First-principles data

rev-vdW-DF2 gives the band of the umbrella of SiH3 bonded to O (mixed with the antisymmetric deformation of SiH3 bonded to O; one mode per cell) at the reacting site before the step O-H* + O-SiH3* → (O)2SiH2* + H2 (earlier: SiH3(NiPr2) binds at O-H and loses NiPr2 as HNiPr2) on OH-terminated amorphous InGaZnO$_4$ (6.9 OH nm⁻²) (lateral cell size 1.2 nm²) (remark: not checked against measurements; one small patch, and a learned potential made the glass) an infrared band strength per cell for out-of-plane polarisation of 23 km/mol.
optB88-vdW on rev-vdW-DF2 geometries predicts that an ordered monolayer of the thiol C6H6S (R-SH → RS* + ½ H2, R = phenyl) on clean NiAl(110) (3.46 molecules/nm², 2 per cell) (remark: not checked against measurements; noisy by about 0.05 eV) has a surface work function prior to functionalisation of 4.89 eV.
RPBE//r2SCAN+rVV10 gives the reaction O-Mn(EtCp)* + NH3 → O-Mn(NH2)* + EtCpH (co-reactant's ligand exchange; following O-H* + Mn(EtCp)2 → O-Mn(EtCp)* + EtCpH; the grafted Mn is bonded to one O and one OH of the surface) on α-cristobalite SiO2(101) with 4.9 single silanols per nm² (1.63 nm² cell) (remark: not checked against measurements) an adsorption energy before reaction, E(adsorbed) − E(separated) of -0.35 eV and an energy change from the separated reactants to the separated products, at the energetically preferred site found of 0.18 eV.
HSE06 on r2SCAN geometries predicts that an O atom (bonded to 1 In and 3 Zn at 1.90 to 2.28 Å) in amorphous In-Zn oxide (In:Zn = 5:1) (defect-free, quenched sample 3) (remark: such values missed their lab check; a learned potential made the glass) has a ¹⁷O quadrupole coupling constant (C_Q) of 2.13 MHz.
HSE06 ΔSCF on r2SCAN geometries gives an O atom (neighbours Zn at 1.91 Å (which has 3 O), Zn at 1.98 Å (4 O), Zn at 2.05 Å (4 O), In at 2.27 Å (5 O); 1.65 Å from the defect) at an O vacancy (charge +2; the missing O was bonded to 4 Zn; nearest metals Zn at 1.9 Å, Zn at 2.2 Å, Zn at 2.5 Å, Zn at 2.5 Å and Zn at 3.3 Å) in amorphous InZnO_x (In/Zn = 1/5) (remark: not checked against measurements; a learned potential made the glass; without the cell's charged background, about 0.2 eV higher per unit of positive charge) an E$_B$(O 1s) − ⟨E$_B$(O 1s, defect-free film)⟩ of 0.87 eV.
DFT (r2SCAN) gives GaP (F-43m) with Ge on 3.12% of the P sites (7.7×10²⁰ cm⁻³) (periodic array of neutral dopants, at the undoped r2SCAN lattice) (remark: not checked against measurements) a spin-orbit correction to the Fermi level's depth below the valence band maximum of the undoped host with rigid bands at the same hole density of 0.026 eV.
r2SCAN+rVV10//rev-vdW-DF2 predicts that Al(CH2CHCH2)(C2H5)2 adsorbed on Al-terminated Ni2Al3(10-11) (remark: the same calculation in rev-vdW-DF2 missed its lab check on binding energies) has a harmonic ΔG$_{ads}$ at 200 °C, 10 Pa of -1.03 eV, a harmonic ΔG$_{ads}$ at 300 °C, 10 Pa of -0.73 eV and a harmonic ΔG$_{ads}$ at 400 °C, 10 Pa of -0.42 eV.
DD-r2SCAN gives Al on Ga's site next to Be on Ga's site in wurtzite GaN [P63mc] (net spin 1 μB at charge 0 and 0 μB at charge -1) (remark: from an extrapolated curve; such barriers missed their lab check, and real ones can be far lower) a Marcus barrier height for electron trapping at the defect with charge 0 of 0.69 eV, a classical hole capture barrier at charge -1 from the configuration coordinate diagram of 0.04 eV and a Marcus barrier for hole capture in charge state -1 of 0.04 eV.
PBEsol ΔSCF on HSE06 geometries gives a Si atom (bonded to 2 Si at 2.31 to 2.34 Å and 1 Ge at 2.44 Å; 0.0 Å from the defect's centre; 0.7 Å into the Si0.5Ge0.5 from the interface) at a Si dangling bond (backed by two Si and one Ge, a centre of the Pb family) (charge -1; 0.7 Å into the Si0.5Ge0.5 from the interface) in a stack of SiO$_2$ on (001)-oriented Si$_{0.5}$Ge$_{0.5}$ strained to match the silicon lattice (remark: atoms' shifts narrowly missed their lab check; one small model of the interface; the alloy is an ordered stand-in; the frozen core made Si's shifts 12% too large in test molecules) a change in the same atom's Si 2p binding energy on introducing the defect of -1.20 eV, an initial-state contribution to the Si 2p core-level shift relative to the same atom without the defect of -0.97 eV and a final-state contribution to the Si 2p core-level shift relative to the same atom without the defect of -0.23 eV.
transition-state theory with Eckart tunneling on ωB97M-V//ωB97X-D3(BJ) predicts that the vapor-phase oxidative addition (OA) step IrH(PF$_3$)$_3$ + NH$_3$ → IrH$_2$(NH$_2$)(PF$_3$)$_3$ (remark: this method missed its lab check on rates; in ωB97M-V at 300 °C it's limited by the product's own Gibbs energy, so only an upper bound; a species has a lower, rearranged form; needs a change of spin, so may be far slower; may be far slower at low pressure; strong spin-orbit coupling is left out; the path may end in a higher isomer of the product; a species is a high-lying triplet, not what would really form) has a log10 of the singlet-channel high-pressure limiting rate coefficient in cm³ molecule⁻¹ s⁻¹ at 100 °C of -46.9, a log10 of the singlet-channel high-pressure limiting rate coefficient in cm³ molecule⁻¹ s⁻¹ at 200 °C of -39.7, a log10 of the singlet-channel high-pressure limiting rate coefficient in cm³ molecule⁻¹ s⁻¹ at 300 °C of -35.0 and a log10 of the singlet-channel high-pressure limiting rate coefficient in cm³ molecule⁻¹ s⁻¹ at 400 °C of -31.6.
transition-state theory on rev-vdW-DF2//r2SCAN+rVV10 gives the etch step (*NH)2(*O)SiF + HF(g) → (*NH)(*O)SiF2 + *NH2 (HF breaking the Si-N back bond) on amorphous Si2N2O with 1.7 NH2, 3.4 OH and 3.4 NH per nm² (at the Si that starts bonded to F at 1.59, O at 1.64, N at 1.69 and N at 1.71 Å, whose 1.71 Å bond breaks, 1.18 nm² cell) (remark: r2SCAN+rVV10 missed its lab check on barriers; a higher saddle may lie on the way; its edge-sharing tetrahedra may be unusually reactive; one patch of a glass that a learned potential made; one site of one small amorphous model; the surface is metastable, as it has a lower form) a log₁₀ of the surface reaction rate constant k (s⁻¹) from the adsorbed state at 25 °C of -8.1, a log₁₀ of the surface reaction rate constant k (s⁻¹) from the adsorbed state at 250 °C of 0.8 and a log₁₀ of the surface reaction rate constant k (s⁻¹) from the adsorbed state at 600 °C of 5.5.
ωB97X-D3(BJ) gives gaseous Sc(Me-amd)2Cl (Me-amd: N,N'-dimethylacetamidinate) a net dipole moment of 4.39 D.
DFT (r2SCAN) predicts that a Zn atom (bonded to 4 O; 3.97 Å from the defect) at interstitial H (charge +1; as a hydroxyl; nearest metals Zn at 2.3 Å, Ga at 2.5 Å, Ga at 2.6 Å, Zn at 2.7 Å and Ga at 3.1 Å) in amorphous In-Ga-Zn oxide (In:Ga:Zn = 1:3:6) (remark: such values missed their lab check; a learned potential made the glass) has a C_Q(⁶⁷Zn) of 22.6 MHz and a quadrupolar asymmetry of 0.51.
DFT (r2SCAN) gives Si substituting for Ni at the coincidence interface of Pnma NiSi(010) with Ta-terminated WC-type TaN(0001) (one antisite atom per 1.42 nm², matched at 5:19 surface cells, rotated by 7.4°, TaN strained by 3.5% and -3%) (remark: this method missed its lab check; an idealized interface, with no sites tried inside the TaN; the host has moments that may be an artifact; the conductor would break within itself first) a Rice–Wang ΔW per antisite atom segregated to the TaN fracture surface (negative if embrittling) of -0.22 eV and a ΔW$_{sep}$ per area (antisite on the TaN fracture surface) of -0.02 J m-2.
harmonic transition-state theory on rev-vdW-DF2 predicts that the reaction Pt(MeCp)(CH3)2* → Pt(MeCp)(CH3)* + CH3* on Si-terminated PtSi(011) (axes b < a < c) (remark: this method missed its lab check on barriers) has a log10 of the forward rate coefficient in s⁻¹ at 200 °C of 6.9, a log10 of the forward rate coefficient in s⁻¹ at 300 °C of 7.8, a log10 of the forward rate coefficient in s⁻¹ at 400 °C of 8.5 and a log₁₀(k_−1/s⁻¹), reverse step, per site with θ = 1 for each reacting adsorbate, T = 300 °C of -3.0.
DFT (r2SCAN) predicts that Si solute at the Σ13 (510)/[001] symmetrical tilt grain boundary of bcc W (one solute per 0.77 nm² of boundary area) (remark: this method missed its lab check) has an energy change on moving the solute from a substitutional site in bulk W to the most stable segregation site of -2.09 eV.
hybrid DFT (HSE06) predicts that an O atom (bonded to 4 Al at 1.82 to 1.99 Å; 4.8 Å from the defect's centre; 1.6 Å into the amorphous Al2O3 from the interface) at an O vacancy with added 2 F (charge 0; 1.8 Å into the amorphous Al2O3 from the interface) in a stack of amorphous SiO$_2$ with an amorphous Al$_2$O$_3$ overlayer (remark: one small model of the interface; includes a wider rearrangement of the stack) has a ground-state intrinsic atomic orbital (IAO) charge on the oxygen atom of -0.90 e.
RPBE predicts that a Si3≡C• dangling bond near the SiO$_2$/4H-SiC polar-face interfaces, model 4 (0.7 Å into the 4H-SiC from interface 2, the C face, (000-1), of 4H-SiC against SiO2, total charge 0, reaction: C• + H2 → C-H + H) (remark: one path at one site in one model; the same calculation in HSE06 missed its lab check) has an IS energy referenced to the separated reactants, neutral dangling bond and gas-phase H$_2$ of 0.25 eV, a transition-state energy relative to the isolated neutral dangling bond and gas-phase H$_2$ of 0.71 eV, a relative energy of the final state (zero: separated neutral dangling bond and H$_2$ gas molecule) of 0.49 eV and an asymptotic reaction energy (separated reactants to separated products) of 0.32 eV.
hybrid DFT (HSE06) predicts that 1T-HfS$_2$ (monolayer, free-standing), defect: Si adatom (remark: depends on the cell's size; not checked against measurements) has a formation energy when neutral (from diamond-structure Si) of 2.58 eV.
LAK on r2SCAN geometries predicts that an O atom (bonded to 2 In and 1 Ga; 3.59 Å from the defect) at an O vacancy (charge +2; the missing O was bonded to 2 In and 1 Ga; nearest metals Ga at 2.0 Å, In at 2.1 Å, In at 2.5 Å, In at 3.0 Å and In at 3.2 Å) in amorphous InGaO_x (In/Ga = 1/2) (remark: such values missed their lab check; a learned potential made the glass) has a ¹⁷O quadrupole coupling constant (C_Q) of 4.92 MHz.
RPBE predicts that a single adatom of Pd at a step of type A (square microfacet) on Co(0001) has a step attachment energy at the ascending step edge, relative to the terrace (negative if bound to the step) of -0.754 eV.
DD-PBE0 on HSE06 geometries predicts that the Si$_\text{Hf}$–Si$_\text{Hf}$ complex in hafnium zirconate [Pc] (polar orthorhombic phase, Hf and Zr in alternate (001) planes, charge +1, spin 1/2, about C1 symmetry, nucleus: O with 1 Si at 1.75 Å and 2 Zr at 2.18 to 2.32 Å, 2.21 Å from the atom with the most spin) (remark: a lower, rearranged state exists) has an isotropic part of the ¹⁷O hyperfine tensor of -43.8 MHz, an electron–nuclear dipolar coupling constant T for ¹⁷O (A∥ = A$_{iso}$ + 2T) of -42.1 MHz, a ¹⁷O NQCC of -2.91 MHz and a Voronoi atomic spin population ρ of 0.247 electrons.
RPBE on rescaled r2SCAN geometries gives cleavage through a sheet of Ca on Rh sites in the (111) plane of metallic rhodium [Fm$\bar{3}$m] (Γ_Ca = 4.0 nm⁻² (1 per 4 primitive 2D cells), cell charge q = 0, cleaved between atomic planes spaced by 2.19 Å) (remark: not checked against measurements; may be of another magnetic state) a change in unrelaxed cleavage energy per Ca atom with respect to the pristine crystal of -0.75 eV, a σ$_{max}$ of the rigid traction–separation curve (estimated at the r²SCAN peak position) of 24.3 GPa and a relative change in maximum cleavage stress with respect to the pristine crystal, estimated at the separation where the r²SCAN traction peaks of -18.5 %.
r2SCAN+rVV10//rev-vdW-DF2 gives the reaction Ir(cod)(Cp)* + H* → Ir(cod)* + CpH* on Ir(211) (cod: 1,5-cyclooctadiene) (remark: this method puts whole depositions too far uphill; an adsorbate's ring lies on the surface, and has nearly left its metal) an energy change of the surface reaction, each species adsorbed on its own of -1.69 eV.
LAK on r2SCAN geometries predicts that an O atom (bonded to 4 In; 3.76 Å from the defect) at interstitial H (charge -1; as a hydroxyl; nearest metals In at 2.6 Å, In at 2.7 Å, In at 2.7 Å, In at 2.8 Å and In at 2.9 Å) in amorphous In2O3 (remark: such values missed their lab check; a learned potential made the glass; it may ionize in a larger cell; metals trap two of the electrons, and in HSE06 such forms are almost never as stable as charge +1; includes a lasting rearrangement of the glass) has a ¹⁷O quadrupole coupling constant (C_Q) of 2.57 MHz.
LDA on r2SCAN+rVV10 geometries predicts that a shorted capacitor of polar (Pca21) Hf0.5Zr0.5O2 (001) between W(110) electrodes (8 cation planes thick, ordered alloy, bcc W strained to fit the film, abrupt single-domain model, polarization counted from cubic fluorite, with V in place of all the outermost cations and 1/2 O added for each outermost cation at its top interface) (remark: not checked against measurements; an energy is sensitive to spin) has a net energy change on reversing the polarization from down to up of -0.87 J m-2.
r2SCAN on HSE06 geometries gives the Mg$_\text{Zr}$–Ge$_\text{Zr}$ complex in monoclinic zirconium oxide [P2$_1$/c] (charge -1, spin 1/2, about C1 symmetry, nucleus: Zr with 7 O at 2.09 to 2.21 Å, 3.12 Å from the atom with the most spin) (remark: this charge is never the stable one; the isotropic part lacks core polarization; in a test radical the isotropic part was over 25% off the all-electron value) a ⁹¹Zr anisotropic hyperfine coupling constant b (A∥ = a + 2b) of 0.26 MHz.
LAK on r2SCAN geometries predicts that an In atom (bonded to 6 O; 3.65 Å from the defect) at interstitial H (charge -1; as H on metal; nearest metals Zn at 1.6 Å, Zn at 2.4 Å, Zn at 2.4 Å, Zn at 2.7 Å and Zn at 3.2 Å) in amorphous InZnO_x (In/Zn = 1/3) (remark: such values missed their lab check, which had only other elements; a learned potential made the glass; usually not the lowest form at this charge; includes a lasting rearrangement of the glass) has a nuclear quadrupole interaction constant C_Q(¹¹⁵In) of 184 MHz.
PBEsol ΔSCF on r2SCAN+rVV10 geometries gives a C atom (in CH3; bonded to 3 H, and to Al of the surface) of the adsorbed product of the step AlMe2(OiPr) → AlMe(OiPr)* + Me* on bare Al(111) (coverage 0.91 per nm²) (remark: its lab check passed, but had no case like this; the product may have lower forms) an E$_B$(C 1s) (E$_F$ = 0, calibrated to one experimental line) of 283.29 eV.
hybrid DFT (HSE06) predicts that interstitial H (charge 0; as H on metal; nearest metals Zn at 1.9 Å, Ga at 1.9 Å, Ga at 2.2 Å, Ga at 2.9 Å and Zn at 2.9 Å) in amorphous Ga-Zn oxide (Ga:Zn = 5:1) (remark: not checked against measurements; a learned potential made the glass) has an energy relative to the mean of the two neighbouring charge states, positive if this form is never stable, counting only the hydride at -1 of 2.31 eV.
r2SCAN+rVV10 predicts that a metal-ferroelectric-metal stack of (111)-oriented Pca2_1 Hf$_{0.5}$Zr$_{0.5}$O$_2$ and Rh(111) electrodes at zero bias (6 cation planes thick, ordered alloy, fcc Rh strained to fit the film, abrupt single-domain model, polarization counted from cubic fluorite, with 1 O removed for each outermost cation at its top interface, polarized away from the top interface) (remark: not checked against measurements) has a top-contact Schottky barrier for electrons minus that of the stoichiometric contact of -0.41 eV.
HSE06+D3(BJ)//r2SCAN+rVV10 gives Mg_4/β-Si$_3$N$_4$(10$\bar{1}$0) with surface NH$_2$ and NH densities of 4.5 and 4.5 nm⁻², respectively (not reacted with the substrate) (remark: the same calculation in r2SCAN+rVV10 missed its lab check; may include a change of the surface itself; the flat form isn't level) an energy of the heaped or upright form relative to the flat-lying form of -0.34 eV.